First-principles data

We ran DFT (PBE) on NiCu (P-6m2) and found that its E_form is 0.03 eV per atom.